* monoclinic Y3In3Bi2O14 in C2: BLYP (remark: doubtful: it includes the strain energy of another functional's geometry) energy of mixing from Y3BiO7 and In3BiO7 in the Cmcm structure 6.063 meV/atom